atomic H on the (110) facet of RhAl terminated by both Al and Rh, precovered with 7.9 CH3 per square nanometre, 1.01 nm² cell by rev-vdW-DF2 → nearest-neighbour H_ads–Rh_surf distance 1.77 Å, nearest-neighbour H_ads–Al_surf distance 1.86 Å